| formula | system | theory | remark | result |
|---|---|---|---|---|
| gaseous CoS2 | name: cobalt disulfide | PBE0-D3(BJ)//ωB97X-D3(BJ) | not checked against measurements; a ground state's spin is unsure | vertical ionization energy 9.11 eV; adiabatic ionization energy (the cation is rearranged) 6.99 eV; vertical electron affinity 3.36 eV; adiabatic electron affinity 3.44 eV; anion vertical detachment energy 3.49 eV |
| F occupying the oxygen site in amorphous 4:1:1 In-Ga-Zn oxide | O site with Ga–O = 1.98 Å and In–O = 2.11, 2.23, 2.43 Å before defect formation | HSE06 hybrid DFT | a learned potential made the glass; not checked against measurements; one site in one model; includes a lasting rearrangement of the glass | transition level below conduction band (+1/-1) -0.89 eV |
| Ga<sub>2</sub>O<sub>3</sub> (amorphous) | Ga atom (with a share of the trapped electrons; neighbours O at 1.90 and 1.95 Å; H at 1.68 Å; nearest metal Ga at 2.47 Å; 1.2 Å from the defect) at an O vacancy holding one H (charge -1; as H on metal; the missing O was bonded to 4 Ga; nearest metals Ga at 1.2 Å, Ga at 1.5 Å, Ga at 3.2 Å, Ga at 3.4 Å and Ga at 3.4 Å) | r2SCAN ΔSCF | not checked against measurements; a learned potential made the glass; metals trap two of the electrons, and in HSE06 such forms are almost never as stable as charge +1; without the cell's charged background, about 0.2 eV higher per unit of positive charge | core-level Ga 2p binding-energy shift (relative to its element's mean in the defect-free film) -0.02 eV |
| H-covered Ge(110) | reaction AsH3(g) + H* → AsH2* + H2(g) (exchange with a surface group; the two bonds swap partners) at a surface Ge atom, 1.36 nm² cell | HSE06-D3(BJ)//r2SCAN+rVV10 | not checked against measurements | activation barrier (from the adsorbed state) 1.92 eV; transition-state energy (relative to the separated reactants) 1.70 eV; reverse barrier (from the adsorbed products) 2.36 eV; overall barrier (largest rise from any state to a later one, desorption included) 1.92 eV |